Simulation summary

Compound, Theory, Remark, Static dielectric constant
amorphous Al2O3/B2O3-doped SiO2 (10.5 mol% Al2O3 and 6.4 mol% B2O3), r2SCAN meta-GGA, a learned potential made the glass, 4.47